Simulation summary

wurtzite ZnS in P63mc | PBE0@PBE | calculated energy gap 4.20 eV [lab value: band gap 3.91 eV (2H, 2 K, gap at Gamma)]
AlInN2 in Cm, +1.5% biaxial strain in the (001) plane | PBEsol | electron effective mass m* 0.16 mₑ
monoclinic Al7N2P3As2 in Cm | SevenNet-0 (machine-learned potential) | GH 34.20 GPa | VRH Young's modulus 91.72 GPa
trigonal In2Ga2SSe3 in P3m1, -2% equibiaxial strain in (0001) | vdW-DF | electron effective mass m* 0.13 mₑ